Calculated properties

## gaseous Mg(OEt)2⁺, doublet, cation of: diethoxomagnesium
ωB97X-D3(BJ) results
zero point energy (ZPE): 3.723 eV

## gaseous Zr(NH2)⁻, triplet, anion of: amidozirconium
ωB97X-D3(BJ) results
zero point energy (ZPE): 0.605 eV

## gaseous NiF(OH), name: fluoro(hydroxo)nickel
ωB97X-D3(BJ) results
zero point energy (ZPE): 0.381 eV

## gaseous Ir(NO)⁻, doublet, anion of: nitrosyliridium
ωB97X-D3(BJ) results
zero point energy (ZPE): 0.167 eV

## gaseous GaCl3(NCMe)⁺, doublet, cation of: (acetonitrile)trichlorogallium
ωB97X-D3(BJ) results
zero point energy (ZPE): 1.396 eV

## gaseous Bi(SiH3)⁺, doublet, cation of: (silyl)bismuth
ωB97X-D3(BJ) results
zero point energy (ZPE): 0.653 eV
lowest harmonic vibrational wavenumber: 255 1/cm
maximum harmonic vibrational wavenumber: 2313 1/cm

## gaseous ScFCl2⁻, doublet, anion of: dichlorofluoroscandium
ωB97X-D3(BJ) results
zero point energy (ZPE): 0.094 eV

## gaseous V(NMe2)4, name: tetrakis(dimethylamido)vanadium
ωB97X-D3(BJ) results
zero point energy (ZPE): 8.969 eV

## gaseous HfH(NMe2), name: (dimethylamido)hydridohafnium
ωB97X-D3(BJ) results
zero point energy (ZPE): 2.367 eV

## gaseous MoCp2(OMe)2⁻, quartet, rearranged, anion of: bis(cyclopentadienyl)dimethoxomolybdenum
ωB97X-D3(BJ) results
remark: a ground state's spin is unsure
zero point energy (ZPE): 6.777 eV

## gaseous Si2H5, name: disilanyl radical
ωB97X-D3(BJ) results
zero point energy (ZPE): 1.089 eV
lowest harmonic vibrational wavenumber: 135 1/cm
maximum harmonic vibrational wavenumber: 2254 1/cm

## gaseous GeF4(NCMe)⁺, doublet, in loosely held pieces, cation of: (acetonitrile)tetrafluorogermanium
ωB97X-D3(BJ) results
zero point energy (ZPE): 1.520 eV

## gaseous Nb(SH)2⁺, triplet, cation of: bis(sulfanyl)niobium
ωB97X-D3(BJ) results
zero point energy (ZPE): 0.480 eV
lowest harmonic vibrational wavenumber: 63 1/cm
maximum harmonic vibrational wavenumber: 2706 1/cm

## gaseous TiCl2Br2⁻, doublet, anion of: dibromodichlorotitanium
ωB97X-D3(BJ) results
zero point energy (ZPE): 0.111 eV
lowest harmonic vibrational wavenumber: 37 1/cm
maximum harmonic vibrational wavenumber: 428 1/cm

## gaseous AlBrI, name: bromoiodoaluminium
ωB97X-D3(BJ) results
zero point energy (ZPE): 0.054 eV

## gaseous BH(AsH3), name: (arsine)hydridoboron
ωB97X-D3(BJ) results
remark: a ground state's spin is unsure; a species has a lower, rearranged form; the neutral has a lower form
zero point energy (ZPE): 0.927 eV
lowest harmonic vibrational wavenumber: 251 1/cm
maximum harmonic vibrational wavenumber: 2696 1/cm

## gaseous GeO(OH), name: hydroxooxogermanium
ωB97X-D3(BJ) results
zero point energy (ZPE): 0.415 eV

## gaseous SnCl2(OMe2)⁻, doublet, in loosely held pieces, anion of: dichloro(dimethyl ether)tin
ωB97X-D3(BJ) results
zero point energy (ZPE): 2.248 eV

## gaseous RhH2F⁺, quartet, rearranged, cation of: fluorodihydridorhodium
ωB97X-D3(BJ) results
remark: a ground state's spin is unsure
zero point energy (ZPE): 0.430 eV

## gaseous Ir(CO)(PF3)⁻, singlet, anion of: carbonyl(trifluorophosphine)iridium
ωB97X-D3(BJ) results
zero point energy (ZPE): 0.488 eV
lowest harmonic vibrational wavenumber: 12 1/cm
maximum harmonic vibrational wavenumber: 1962 1/cm

## gaseous Si(allyl)H3, name: (allyl)silane
ωB97X-D3(BJ) results
zero point energy (ZPE): 2.609 eV

## gaseous HfBr2⁻, doublet, anion of: hafnium dibromide
ωB97X-D3(BJ) results
zero point energy (ZPE): 0.031 eV

## gaseous Ru(cod)(CO)⁺, doublet, cation of: carbonyl(1,5-cyclooctadiene)ruthenium
ωB97X-D3(BJ) results
zero point energy (ZPE): 5.265 eV

## gaseous RhF2(NH2), name: amidodifluororhodium
ωB97X-D3(BJ) results
remark: a ground state's spin is unsure
zero point energy (ZPE): 0.790 eV
lowest harmonic vibrational wavenumber: 120 1/cm
maximum harmonic vibrational wavenumber: 3678 1/cm